amorphous In-Ga-Zn oxide (In:Ga:Zn = 2:1:2), Zn atom (bonded to 4 O; 3.82 Å from the defect) at an O vacancy holding two H (charge 0; as two H on metals; the missing O was bonded to 1 In, 1 Ga and 1 Zn; nearest metals Ga at 1.7 Å, Zn at 2.1 Å, In at 2.2 Å, Zn at 3.4 Å and Ga at 3.5 Å)
functional: HSE06 on r²SCAN geometries
remark: such values missed their lab check; a learned potential made the glass; the sign means little, as η is near 1
⁶⁷Zn quadrupolar coupling constant C_Q: -22.8 MHz

amorphous indium-zinc oxide (5:1 In:Zn), Zn atom (bonded to 4 O; 3.33 Å from the defect) at an O vacancy holding one H (charge -1; as H on metal; the missing O was bonded to 3 In; nearest metals In at 1.9 Å, In at 2.0 Å, In at 3.4 Å, In at 3.5 Å and Zn at 3.5 Å)
functional: HSE06 on r²SCAN geometries
remark: such values missed their lab check; a learned potential made the glass; it may ionize in a larger cell; metals trap two of the electrons, and in HSE06 such forms are almost never as stable as charge +1
⁶⁷Zn quadrupolar coupling constant C_Q: 36.8 MHz

amorphous gallium-zinc oxide (1:1 Ga:Zn), Zn atom (bonded to 4 O; 3.54 Å from the defect) at an O vacancy holding two H (charge 0; as two H on metals; the missing O was bonded to 2 Ga and 1 Zn; nearest metals Ga at 1.7 Å, Ga at 2.0 Å, Zn at 2.4 Å, Zn at 3.0 Å and Zn at 3.3 Å)
functional: r²SCAN
remark: such values missed their lab check; a learned potential made the glass
⁶⁷Zn quadrupolar coupling constant C_Q: 25.1 MHz
quadrupolar asymmetry: 0.56

amorphous In-Ga-Zn-O (In:Ga:Zn = 2:1:3), Zn atom (with a share of the trapped electrons; neighbours O at 1.96, 1.96 and 1.97 Å; H at 1.61 Å; nearest metal Zn at 2.83 Å; 1.61 Å from the defect) at an O vacancy holding one H (charge -1; as H on metal; the missing O was bonded to 2 In and 2 Zn; nearest metals Zn at 1.5 Å, In at 1.7 Å, Zn at 2.1 Å, In at 2.5 Å and In at 3.5 Å)
functional: LAK on r²SCAN geometries
remark: such values missed their lab check; a learned potential made the glass; it may ionize in a larger cell; metals trap two of the electrons, and in HSE06 such forms are almost never as stable as charge +1
⁶⁷Zn quadrupolar coupling constant C_Q: 21.9 MHz
quadrupolar asymmetry: 0.67

amorphous indium-zinc oxide (1:5 In:Zn), Zn atom (bonded to 4 O at 1.93 to 2.04 Å) (the higher in coupling of 2 such), pristine structure from quench run 6
functional: r²SCAN
remark: such values missed their lab check; a learned potential made the glass
⁶⁷Zn quadrupolar coupling constant C_Q: 21.2 MHz
quadrupolar asymmetry: 0.62

amorphous In-Ga-Zn-O (In:Ga:Zn = 5:1:6), Zn atom (bonded to 4 O at 1.90 to 1.98 Å), pristine structure from quench run 6
functional: HSE06 on r²SCAN geometries
remark: such values missed their lab check; a learned potential made the glass
⁶⁷Zn quadrupolar coupling constant C_Q: 18.8 MHz

amorphous In-Ga-Zn-O (In:Ga:Zn = 2:3:1), Zn atom (neighbours O at 2.05, 2.10, 2.12 and 2.14 Å; H at 1.74 Å; nearest metal Ga at 2.87 Å; 1.74 Å from the defect) at interstitial H (charge -1; as H on metal; nearest metals Zn at 1.7 Å, Zn at 2.0 Å, In at 2.4 Å, In at 2.8 Å and Ga at 3.6 Å)
functional: HSE06 on r²SCAN geometries
remark: such values missed their lab check; a learned potential made the glass; usually not the lowest form at this charge; includes a lasting rearrangement of the glass
⁶⁷Zn quadrupolar coupling constant C_Q: 13.0 MHz
quadrupolar asymmetry: 0.60

amorphous gallium-zinc oxide (1:5 Ga:Zn), Zn atom (with a share of the trapped electrons; neighbours O at 2.03, 2.04 and 2.13 Å; nearest metal Zn at 2.61 Å; 2.01 Å from the defect) at an O vacancy holding one H (charge -1; as H on metal; the missing O was bonded to 4 Zn; nearest metals Zn at 1.9 Å, Zn at 2.0 Å, Zn at 2.1 Å, Zn at 2.2 Å and Zn at 3.4 Å)
functional: LAK on r²SCAN geometries
remark: such values missed their lab check; a learned potential made the glass; it may ionize in a larger cell; metals trap two of the electrons, and in HSE06 such forms are almost never as stable as charge +1
⁶⁷Zn quadrupolar coupling constant C_Q: 17.5 MHz
quadrupolar asymmetry: 0.81

amorphous indium-zinc oxide (1:1 In:Zn), Zn atom (bonded to 4 O at 1.92 to 2.10 Å), pristine structure from quench run 5
functional: HSE06 on r²SCAN geometries
remark: such values missed their lab check; a learned potential made the glass
⁶⁷Zn quadrupolar coupling constant C_Q: 19.2 MHz

amorphous indium-zinc oxide (1:2 In:Zn), Zn atom (bonded to 4 O at 1.99 to 2.04 Å) (the higher in coupling of 2 such), pristine structure from quench run 5
functional: r²SCAN
remark: such values missed their lab check; a learned potential made the glass
⁶⁷Zn quadrupolar coupling constant C_Q: 17.4 MHz
quadrupolar asymmetry: 0.15

amorphous indium-zinc oxide (1:3 In:Zn), Zn atom (bonded to 4 O; 3.53 Å from the defect) at interstitial H (charge +1; as a hydroxyl; nearest metals Zn at 2.3 Å, Zn at 2.4 Å, In at 2.7 Å, Zn at 2.9 Å and Zn at 3.2 Å)
functional: HSE06 on r²SCAN geometries
remark: such values missed their lab check; a learned potential made the glass; includes a lasting rearrangement of the glass
⁶⁷Zn quadrupolar coupling constant C_Q: 19.0 MHz

amorphous gallium-zinc oxide (1:2 Ga:Zn), Zn atom (with a share of the trapped electrons; neighbours O at 1.99, 1.99 and 2.02 Å; nearest metal Zn at 2.43 Å; 1.76 Å from the defect) at an O vacancy holding one H (charge -1; as H on metal; the missing O was bonded to 4 Zn; nearest metals Zn at 1.8 Å, Zn at 1.8 Å, Zn at 2.0 Å, Zn at 2.2 Å and Ga at 3.1 Å)
functional: HSE06 on r²SCAN geometries
remark: such values missed their lab check; a learned potential made the glass; it may ionize in a larger cell; metals trap two of the electrons, and in HSE06 such forms are almost never as stable as charge +1
⁶⁷Zn quadrupolar coupling constant C_Q: 12.0 MHz
quadrupolar asymmetry: 0.23